| Formula | Space group | Functional | Result |
|---|---|---|---|
| LaNi3Zn9 | C2/m, no. 12 | r²SCAN | interband part of Im ε(ω) at a photon energy of 3 eV 13; interband part of Im ε(ω) at a photon energy of 5 eV 6.7 |
| Zr2VAu | P4/mmm, no. 123 | r²SCAN | interband part of Im ε(ω) at a photon energy of 3 eV 17; interband part of Im ε(ω) at a photon energy of 5 eV 9.0 |
| LaIrP2 | R-3m, no. 166 | r²SCAN | interband part of Im ε(ω) at a photon energy of 0.5 eV 8.2; interband part of Im ε(ω) at a photon energy of 0.75 eV 16; interband part of Im ε(ω) at a photon energy of 1 eV 22; interband part of Im ε(ω) at a photon energy of 1.25 eV 18; interband part of Im ε(ω) at a photon energy of 1.5 eV 24; interband part of Im ε(ω) at a photon energy of 2 eV 19 |
| Zr2Ru5ZnB2 | P4/mbm, no. 127 | r²SCAN | interband part of Im ε(ω) at a photon energy of 3 eV 21; interband part of Im ε(ω) at a photon energy of 5 eV 12 |